First-principles data

GaBiSe (P21/m) by r²SCAN+rVV10 (remark: doubtful) -> electron band mass 0.27 m₀
GaAl<sub>3</sub>As<sub>3</sub>Bi (#25) by MS1 -> electron band mass 0.08 m₀
HfSi<sub>2</sub>C<sub>3</sub> (#44) by PBEsol -> electron band mass 0.31 m₀
BaTa<sub>2</sub>O<sub>6</sub> (#162) by BLYP (remark: doubtful) -> electron band mass 4.92 m₀
SrCa<sub>5</sub>O<sub>6</sub> (#12) by HSE12+SOC (remark: doubtful) -> electron band mass 0.53 m₀
Mg<sub>6</sub>HgSe<sub>3</sub>Te<sub>4</sub> (#160) by LDA -> electron band mass 0.11 m₀
Li<sub>3</sub>ClIBr (#9) by PBEsol -> electron band mass 0.40 m₀
MgZn<sub>2</sub>Se<sub>3</sub> (#44) by MGGAC -> electron band mass 0.20 m₀
BiSeI (#12) by HSE06+D3(BJ) -> electron band mass 0.21 m₀
Al6P2AsSb3 (P3m1) by r²SCAN -> electron band mass 0.38 m₀
PbZn4S2Se3 (R3m) by SG4 -> electron band mass 0.94 m₀
ZnHg<sub>2</sub>S<sub>3</sub> (#9) by r²SCAN -> electron band mass 0.07 m₀
Mg<sub>3</sub>BiClI<sub>2</sub> (#6) by LMBJ -> electron band mass 0.30 m₀
AgCuScAlS<sub>4</sub> (#82) by PBEsol -> electron band mass 1.41 m₀
HfZrSn2O8 (C2) by AK13 -> electron band mass 0.73 m₀
TiSiC2 (P3m1) by GLLB-SC (remark: doubtful) -> electron band mass 0.38 m₀
ZnAlPSe (R3m) by LMBJ -> electron band mass 0.41 m₀
ZnHfO3 (R-3) by PBEsol -> electron band mass 0.39 m₀
Ba2FHI2 (No. 115) by r²SCAN+rVV10 -> electron band mass 0.51 m₀
RbNaZn<sub>2</sub>Sb<sub>2</sub> (#164) by r²SCAN -> electron band mass 0.08 m₀
CaSiPAs (#24) by r²SCAN+D3(BJ) (remark: doubtful) -> electron band mass 0.50 m₀
NaScSSe (#156) by mBEEF (remark: doubtful) -> electron band mass 1.35 m₀
Ba<sub>4</sub>MgTe<sub>5</sub> (#166) by GAM (remark: doubtful) -> electron band mass 0.28 m₀
Sr<sub>6</sub>Al<sub>4</sub>As<sub>5</sub>P<sub>3</sub> (#1) by PBEsol -> electron band mass 0.64 m₀
AlSnTe<sub>3</sub> (#162) by LDA -> electron band mass 0.09 m₀
Sr<sub>2</sub>TlInCl<sub>2</sub>Br<sub>4</sub> (#6) by r²SCAN -> electron band mass 0.86 m₀
Ag<sub>3</sub>AuC<sub>4</sub>N<sub>4</sub>S<sub>4</sub> (#6) by r²SCAN -> electron band mass 0.77 m₀
Al<sub>2</sub>AsSb (#156) by r²SCAN+rVV10 -> electron band mass 0.13 m₀
GaZrCN (#160) by LDA (remark: doubtful) -> electron band mass 0.73 m₀
Ca2CdS3 (Immm) by r²SCAN -> electron band mass 0.49 m₀
Y<sub>2</sub>TeH<sub>4</sub> (#166) by PBEsol (remark: doubtful) -> electron band mass 0.56 m₀
CsK<sub>2</sub>Br<sub>3</sub> (#164) by r²SCAN -> electron band mass 0.39 m₀